DFT results

* SiGe (F-43m) at 6.25% Pb occupancy of the Si site (1.5×10²¹ Pb atoms per cm³), ordered alloy, neutral dopants in a periodic supercell, undoped r2SCAN lattice parameters, without SOC: DFT (r2SCAN) (remark: the same calculation in HSE06 missed its lab check) calculated ΔEg on doping (host-like band edges) -0.101 eV